Computed values

Within r²SCAN, Rb2KRhF6 [I4/m] is found to have a Bader partial charge averaged over Rb sites of 0.92 e, a Bader partial charge averaged over K sites of 0.89 e, a Bader partial charge averaged over Rh sites of 1.65 e and a Bader partial charge averaged over F sites of -0.73 e. Sc₂Ir₅InSi₂ [P4/mbm, tetragonal] was studied in r²SCAN, where its Bader partial charge averaged over Sc sites equals 1.73 e, its Bader partial charge averaged over Ir sites equals -1.39 e, its Bader partial charge averaged over In sites equals 0.73 e and its Bader partial charge averaged over Si sites equals 1.37 e. SrAu₄Bi [F4̄3m, cubic] was studied in r²SCAN, where its Bader partial charge averaged over Sr sites equals 1.44 e, its Bader partial charge averaged over Au sites equals -0.39 e and its Bader partial charge averaged over Bi sites equals 0.10 e. K2Mg(NH2)4 [P21/c] was studied in r²SCAN, where its Bader partial charge averaged over K sites equals 0.83 e, its Bader partial charge averaged over Mg sites equals 1.71 e, its Bader partial charge averaged over N sites equals -1.45 e and its Bader partial charge averaged over H sites equals 0.30 e. VAuZn [Cmcm] was studied in r²SCAN, where its Bader partial charge averaged over V sites equals 0.82 e, its Bader partial charge averaged over Au sites equals -1.00 e and its Bader partial charge averaged over Zn sites equals 0.18 e. Within r2SCAN+rVV10, Sn5GeSb4 [I4/mmm] is found to have a Bader partial charge averaged over Sn sites of 0.36 e, a Bader partial charge averaged over Ge sites of -0.35 e and a Bader partial charge averaged over Sb sites of -0.36 e. Within r²SCAN, cesium chlorate [R3m, rhombohedral] is found to have a Bader partial charge averaged over Cs sites of 0.91 e, a Bader partial charge averaged over Cl sites of 2.14 e and a Bader partial charge averaged over O sites of -1.02 e. RbLi2AcI6 [R-3] was studied in r2SCAN+rVV10, where its Bader partial charge averaged over Rb sites equals 0.85 e, its Bader partial charge averaged over Li sites equals 0.91 e, its Bader partial charge averaged over Ac sites equals 2.06 e and its Bader partial charge averaged over I sites equals -0.79 e. BaCuIrO₅ [C2/c, monoclinic] was studied in r2SCAN+U, where its Bader partial charge averaged over Ba sites equals 1.64 e, its Bader partial charge averaged over Cu sites equals 1.16 e, its Bader partial charge averaged over Ir sites equals 2.29 e and its Bader partial charge averaged over O sites equals -1.02 e. Within r²SCAN, orthorhombic silver niobate [Pbcm, orthorhombic] is found to have a Bader partial charge averaged over Ag sites of 0.72 e, a Bader partial charge averaged over Nb sites of 2.87 e and a Bader partial charge averaged over O sites of -1.20 e. CoCO3 [Pnma] was studied in r2SCAN+U, where its Bader partial charge averaged over Co sites equals 1.49 e, its Bader partial charge averaged over C sites equals 2.39 e and its Bader partial charge averaged over O sites equals -1.29 e. Within r2SCAN+U, RaGdFe₂O₅ [P4/mmm, tetragonal] is found to have a Bader partial charge averaged over Ra sites of 1.59 e, a Bader partial charge averaged over Gd sites of 2.15 e, a Bader partial charge averaged over Fe sites of 1.59 e and a Bader partial charge averaged over O sites of -1.38 e. Within r²SCAN, Y₂FeIn₃ [P6₃/mmc, hexagonal] is found to have a Bader partial charge averaged over Y sites of 1.45 e, a Bader partial charge averaged over Fe sites of -0.32 e and a Bader partial charge averaged over In sites of -0.86 e. Within r²SCAN, Ti₂RhCu [P4/mmm, tetragonal] is found to have a Bader partial charge averaged over Ti sites of 1.33 e, a Bader partial charge averaged over Rh sites of -1.52 e and a Bader partial charge averaged over Cu sites of -1.15 e. Sr4NiRe2O12 [R-3m] was studied in r2SCAN+U, where its Bader partial charge averaged over Sr sites equals 1.67 e, its Bader partial charge averaged over Ni sites equals 1.40 e, its Bader partial charge averaged over Re sites equals 3.09 e and its Bader partial charge averaged over O sites equals -1.19 e. Ca2AuGe3 [Fmmm] was studied in r²SCAN, where its Bader partial charge averaged over Ca sites equals 1.43 e, its Bader partial charge averaged over Au sites equals -1.11 e and its Bader partial charge averaged over Ge sites equals -0.59 e. Within r²SCAN, Mg2Ni3Sn2 [R3m] is found to have a Bader partial charge averaged over Mg sites of 1.59 e, a Bader partial charge averaged over Ni sites of -0.86 e and a Bader partial charge averaged over Sn sites of -0.30 e. YRuAl₄ [Pmma, orthorhombic] was studied in r²SCAN, where its Bader partial charge averaged over Y sites equals 1.57 e, its Bader partial charge averaged over Ru sites equals -4.87 e and its Bader partial charge averaged over Al sites equals 0.82 e. Y₂PtAuIn₄ [Amm2, orthorhombic] was studied in r²SCAN, where its Bader partial charge averaged over Y sites equals 1.67 e, its Bader partial charge averaged over Pt sites equals -1.70 e, its Bader partial charge averaged over Au sites equals -1.53 e and its Bader partial charge averaged over In sites equals -0.03 e. LaCu₃Zn₂ [P6/mmm, hexagonal] was studied in r²SCAN, where its Bader partial charge averaged over La sites equals 1.43 e, its Bader partial charge averaged over Cu sites equals -0.40 e and its Bader partial charge averaged over Zn sites equals -0.12 e. CsCaInSe₃ [Cmcm, orthorhombic] was studied in r2SCAN+rVV10, where its Bader partial charge averaged over Cs sites equals 0.81 e, its Bader partial charge averaged over Ca sites equals 1.50 e, its Bader partial charge averaged over In sites equals 1.03 e and its Bader partial charge averaged over Se sites equals -1.11 e. Within r²SCAN, La4Ag3Au [P4/mmm] is found to have a Bader partial charge averaged over La sites of 1.37 e, a Bader partial charge averaged over Ag sites of -1.29 e and a Bader partial charge averaged over Au sites of -1.60 e. Within r2SCAN+rVV10, Ra₄SnI₄ [C2/m, monoclinic] is found to have a Bader partial charge averaged over Ra sites of 1.38 e, a Bader partial charge averaged over Sn sites of -2.19 e and a Bader partial charge averaged over I sites of -0.83 e. Y₂AuC [P6₃/mmc, hexagonal] was studied in r²SCAN, where its Bader partial charge averaged over Y sites equals 1.76 e, its Bader partial charge averaged over Au sites equals -1.26 e and its Bader partial charge averaged over C sites equals -2.27 e. Hf₆AlP₂ [P6̄2m, hexagonal] was studied in r²SCAN, where its Bader partial charge averaged over Hf sites equals 0.89 e, its Bader partial charge averaged over Al sites equals -1.33 e and its Bader partial charge averaged over P sites equals -2.00 e. Zr₄Ru₂In₅ [P2/m, monoclinic] was studied in r²SCAN, where its Bader partial charge averaged over Zr sites equals 1.37 e, its Bader partial charge averaged over Ru sites equals -1.57 e and its Bader partial charge averaged over In sites equals -0.47 e. ordered Mg₀.₅Cd₀.₅Te [I4̄2d, tetragonal] was studied in r2SCAN+rVV10, where its Bader partial charge averaged over Mg sites equals 1.60 e, its Bader partial charge averaged over Cd sites equals 0.62 e and its Bader partial charge averaged over Te sites equals -1.11 e. Within r²SCAN, Na₃ErY₂S₆ [C2/m, monoclinic] is found to have a Bader partial charge averaged over Na sites of 0.87 e, a Bader partial charge averaged over Er sites of 1.98 e, a Bader partial charge averaged over Y sites of 2.03 e and a Bader partial charge averaged over S sites of -1.44 e. Within r²SCAN, Sr2CuAsN [P21/m] is found to have a Bader partial charge averaged over Sr sites of 1.43 e, a Bader partial charge averaged over Cu sites of 0.09 e, a Bader partial charge averaged over As sites of -1.25 e and a Bader partial charge averaged over N sites of -1.70 e. Within r²SCAN, NiPd₆Sn [P4/mmm, tetragonal] is found to have a Bader partial charge averaged over Ni sites of 0.42 e, a Bader partial charge averaged over Pd sites of -0.22 e and a Bader partial charge averaged over Sn sites of 0.90 e. AuS₃Br [P1, triclinic] was studied in r2SCAN+rVV10, where its Bader partial charge averaged over Au sites equals 0.23 e, its Bader partial charge averaged over S sites equals 0.05 e and its Bader partial charge averaged over Br sites equals -0.40 e. Within r2SCAN+U, CsCo₂PuCl₈ [R32, rhombohedral] is found to have a Bader partial charge averaged over Cs sites of 0.90 e, a Bader partial charge averaged over Co sites of 1.23 e, a Bader partial charge averaged over Pu sites of 2.10 e and a Bader partial charge averaged over Cl sites of -0.68 e.